With r2SCAN, we obtain for KLaV2O6 (space group P4/mmm) a net spin moment of 0.20 Bohr magnetons per atom.